DD-r²SCANH predicts that NaV$_{3}$O$_{6}$(SO$_{4}$)$_{2}$ (R32) has a calculated bandgap of 4.45 eV.
r²SCAN gives LuReC2 (Pnma) a mass per unit volume of 13.29 g/cc, an energy relative to competing phases of 85 meV/atom, a crystal binding energy relative to isolated atoms of 7.09 eV/atom and a total DOS at the Fermi energy of 0.15 per eV per atom.
r²SCAN predicts that CePt$_{4}$Be$_{4}$ (P4$_{2}$/nmc) (remark: the magnetic order is undecided) has a site magnetic moment (max.) of 0.91 μ_B, a spontaneous magnetization of 0.00 T, a magnitude of the spin polarization at the Fermi level of 0.0 % and a lowest energy among non-FM spin configurations, referenced to FM of -3 meV per magnetic atom.
r²SCAN+rVV10 gives CsTiBr4 (Cmcm) a formation energy per atom of -1.60 eV/atom.
r²SCAN+rVV10 predicts that TiCuGe$_{2}$ (P4/nmm) has a mass per unit volume of 7.25 g/cc, a crystal binding energy relative to isolated atoms of 4.66 eV/atom and a total DOS at the Fermi energy of 0.504 per eV per atom.
r²SCAN predicts that CuRe$_{2}$O$_{8}$ (C2/m) has a formation energy per atom of -1.55 eV/atom.
r²SCAN gives CsKBi4 (P63mc) a net spin moment of 0.00 Bohr magnetons per atom.
r²SCAN+rVV10 gives SrAg$_{4}$Sb$_{2}$ (R$\bar{3}$m) a net spin moment of 0.00 Bohr magnetons per atom.
r²SCAN predicts that NaLiMn$_{2}$Cl$_{6}$ (Pmn2$_{1}$) has a largest altermagnetic band splitting of 0.02 eV, an average altermagnetic (AM) splitting of opposite-spin bands of 0.004 eV and an E(lowest non-altermagnetic order) − E(lowest altermagnetic order) of 9.7 meV per magnetic atom.
r²SCAN predicts that ZrGa2 (Fd-3m) has a calculated bandgap of 0.00 eV.
r²SCAN predicts that PtRuF8 (P-1) has a mass per unit volume of 5.89 g/cc, an energy relative to competing phases of 51 meV/atom and a crystal binding energy relative to isolated atoms of 3.54 eV/atom.
r²SCAN gives 3C-BaCrO$_{3}$ a net spin moment of 0.00 Bohr magnetons per atom.
r²SCAN predicts that Na$_{3}$YP$_{6}$O$_{18}$ (P312) has a formation energy per atom of -2.53 eV/atom.
r²SCAN gives cubic Rb$_{2}$GeF$_{6}$ a mass per unit volume of 3.86 g/cc, an energy relative to competing phases of -61 meV/atom and a crystal binding energy relative to isolated atoms of 4.18 eV/atom.
HSE06 gives SrMgSi (Pnma) a calculated bandgap of 0.35 eV.
r²SCAN predicts that Sc$_{2}$NiSb$_{2}$ (Pn$\bar{3}$m) has a formation energy per atom of -0.89 eV/atom.